GaN by r2SCAN -> total (electronic + ionic) dielectric constant 9.9; vs observed: static permittivity 9 (300 K)